Calculated properties

With PBEsol, with the gap widened to HSE06's, we obtain for LaCdSbO [No. 129] an ion-clamped dielectric constant (E$_g$ increased to the HSE06 value) of 10.9 and a static dielectric constant ε$_0$ with a scissor correction to the HSE06 gap of 31.3.
With PBEsol, with the gap widened to HSE06's, we obtain for CdSc2O4 [Fd-3m] an ion-clamped dielectric constant (E$_g$ increased to the HSE06 value) of 4.0 and a static dielectric constant ε$_0$ with a scissor correction to the HSE06 gap of 16.8.
Calculations on Rb$_2$BaBr$_4$ [No. 122] with PBEsol, with the gap widened to HSE06's yield an ion-clamped dielectric constant (E$_g$ increased to the HSE06 value) of 2.9 and a static dielectric constant ε$_0$ with a scissor correction to the HSE06 gap of 8.5.
Calculations on cubic aluminum phosphide with PBEsol, with the gap widened to HSE06's yield an ion-clamped dielectric constant (E$_g$ increased to the HSE06 value) of 7.3 and a static dielectric constant ε$_0$ with a scissor correction to the HSE06 gap of 9.5.
With PBEsol, with the gap widened to HSE06's, we obtain for CaIr$_2$P$_2$ [No. 154] an ion-clamped dielectric constant (E$_g$ increased to the HSE06 value) of 27.4 and a static dielectric constant ε$_0$ with a scissor correction to the HSE06 gap of 44.7.
Calculations on Sb$_4$Te$_3$Se$_3$ [No. 11] with PBEsol, with the gap widened to HSE06's yield an ion-clamped dielectric constant (E$_g$ increased to the HSE06 value) of 21.9 and a static dielectric constant ε$_0$ with a scissor correction to the HSE06 gap of 103.0.
With PBEsol, with the gap widened to HSE06's, we obtain for Cd$_2$SnGeP$_4$ [No. 82] an ion-clamped dielectric constant (E$_g$ increased to the HSE06 value) of 10.2 and a static dielectric constant ε$_0$ with a scissor correction to the HSE06 gap of 12.9.
With PBEsol, with the gap widened to HSE06's, we obtain for Cu3TaTe4 [P-43m] an ion-clamped dielectric constant (E$_g$ increased to the HSE06 value) of 8.6 and a static dielectric constant ε$_0$ with a scissor correction to the HSE06 gap of 9.0.
Calculations on K$_2$NaAlAs$_2$ [No. 72] with PBEsol, with the gap widened to HSE06's yield an ion-clamped dielectric constant (E$_g$ increased to the HSE06 value) of 5.7 and a static dielectric constant ε$_0$ with a scissor correction to the HSE06 gap of 10.7.
Calculations on CaGa$_2$P$_2$ [No. 194] with PBEsol, with the gap widened to HSE06's yield an ion-clamped dielectric constant (E$_g$ increased to the HSE06 value) of 10.6 and a static dielectric constant ε$_0$ with a scissor correction to the HSE06 gap of 17.2.
With PBEsol, with the gap widened to HSE06's, we obtain for BaHfN$_2$ [No. 129] an ion-clamped dielectric constant (E$_g$ increased to the HSE06 value) of 6.2 and a static dielectric constant ε$_0$ with a scissor correction to the HSE06 gap of 32.3.
With PBEsol, with the gap widened to HSE06's, we obtain for CuZn$_2$InSe$_4$ [No. 121] an ion-clamped dielectric constant (E$_g$ increased to the HSE06 value) of 7.6 and a static dielectric constant ε$_0$ with a scissor correction to the HSE06 gap of 10.4.